Within vdW-DF-C09, Al_{Si} in ε-cobalt monosilicide (sublattice concentration 1/16) (remark: doubtful) is found to have a total magnetization of the cell of 0.090 Bohr magnetons and a largest atomic spin magnetic moment of 0.007 Bohr magnetons. Within PBEsol, P substituting for O (site 2 of 2) in SrTiO3 in P4/mmm (under +1% of biaxial strain in the (001) plane, 1 in 18) is found to have a total magnetization of the cell of 1 Bohr magnetons and a largest atomic spin magnetic moment of 0.303 Bohr magnetons. V_{Ba}[0] in cubic Ba2O6TiZr in Fm-3m (40 atoms/cell) was studied in PBE (remark: doubtful), where its total magnetization of the cell equals 0.001 Bohr magnetons. Cl_{S} in rhombohedral NaCrS2 (sodium chromium disulfide) in R-3m (-3% biaxial strain in the (0001) plane, 1/14 doping) was studied in WC, where its total magnetization of the cell equals 20.02 Bohr magnetons and its largest atomic spin magnetic moment equals 2.873 Bohr magnetons. V_{N}[0] (site 4 of 4) in monoclinic ordered Ge1.5Si1.5N4 in C2 (28 atoms/cell) was studied in LDA (remark: doubtful: the moment doesn't fit the electron count, so bands are partly filled on this k-mesh), where its total magnetization of the cell equals 0.556 Bohr magnetons and its largest atomic spin magnetic moment equals 0.171 Bohr magnetons. Ta substituting for Nb in TiNbCo4 in F-43m (1 in 4) was studied in PBEsol (remark: doubtful), where its total magnetization of the cell equals 4.466 Bohr magnetons and its largest atomic spin magnetic moment equals 0.296 Bohr magnetons. Ca_{Lu} in trigonal LuO3Y in P3m1 (sublattice concentration 1/6) was studied in HSE06 (remark: doubtful), where its total magnetization of the cell equals 0.500 Bohr magnetons and its largest atomic spin magnetic moment equals 0.134 Bohr magnetons. Ga substituting for Si (site 1 of 2) in Mg4SnGeSi2N8 in P1 (1 in 4) was studied in PBEsol, where its total magnetization of the cell equals 0.944 Bohr magnetons and its largest atomic spin magnetic moment equals 0.139 Bohr magnetons.